We ran PBEsol on Pd5ScZn4 (P4/mmm) and found that its softest optical mode frequency at q = 0 (negative if unstable) is 58.01 cm^-1.

We ran PBEsol on Al2PZr6 (P-62m) and found that its softest optical mode frequency at q = 0 (negative if unstable) is 109.9 cm^-1.

We ran PBEsol on Mn3Nb2Ti (P4/mmm) and found that its softest optical mode frequency at q = 0 (negative if unstable) is 98.74 cm^-1.

When CsKSnZn (Ama2) is calculated with PET-OMAD-S (machine-learned potential), the softest optical mode frequency at q = 0 (negative if unstable) is 37.30 cm^-1.